Simulation summary

PBEsol predicts that the (001) surface of LaAu4 [I4/mmm] (9.7 Å film) has a density of states within about 0.2 eV of the Fermi level of 0.381 states/eV per atom.

r2SCAN+rVV10 gives the (11-20) face of Zr2NiAsP [No. 194] (7.6 Å thin film) a density of states within about 0.2 eV of the Fermi level of 0.638 states/eV per atom.

r2SCAN gives a (001)-oriented film of IrNiO4 (slab thickness of about 10 Å, indexed in the ordered cell, O atoms nearest the surface replaced with N) a density of states within about 0.2 eV of the Fermi level of 0.309 states/eV per atom, a spin polarisation near the Fermi level of 61.33 % and a largest spin moment on one atom of 0.962 μB.

HSE06 gives NbCuAl [No. 107] a density of states within about 0.2 eV of the Fermi level of 0.324 states/eV per atom and a mean Fermi velocity of 6.112 10⁵ m/s.

HSE06 gives the (010) face of Y3GaSe2 [No. 71] (11.5 Å thin film) a density of states within about 0.2 eV of the Fermi level of 0.226 states/eV per atom.

r2SCAN gives the (010) face of RuNi5 [No. 59] (7.5 Å thin film) a density of states within about 0.2 eV of the Fermi level of 0.940 states/eV per atom, a spin polarisation near the Fermi level of -52.92 % and a largest spin moment on one atom of 1.498 μB.

r2SCAN gives the (11-20) surface of LaRh2CoGa4 [R-3m] (10.4 Å film) a density of states within about 0.2 eV of the Fermi level of 0.562 states/eV per atom.

HSE06 gives the (001) face of manganese diantimonide (MnSb2) [No. 205] (9.7 Å thin film) a density of states within about 0.2 eV of the Fermi level of 0.395 states/eV per atom, a spin polarisation near the Fermi level of -13.77 % and a largest spin moment on one atom of 3.866 μB.

r2SCAN gives the (001) face of CrAl2 [No. 141] (5.8 Å thin film) a density of states within about 0.2 eV of the Fermi level of 0.489 states/eV per atom, a spin polarisation near the Fermi level of -17.65 % and a largest spin moment on one atom of 3.500 μB.

HSE06 gives the (10-10) face of TiCoGe [No. 186] (6.9 Å thin film) a density of states within about 0.2 eV of the Fermi level of 0.601 states/eV per atom.

HSE06 predicts that a (110)-oriented film of MnAu2Zn (t ≈ 9 Å, outermost Au atoms replaced with Pt) has a density of states within about 0.2 eV of the Fermi level of 0.311 states/eV per atom, a spin polarisation near the Fermi level of -1.29 % and a largest spin moment on one atom of 4.545 μB.

mBEEF gives TaPd2 [No. 71] a density of states within about 0.2 eV of the Fermi level of 0.567 states/eV per atom and a mean Fermi velocity of 5.249 10⁵ m/s.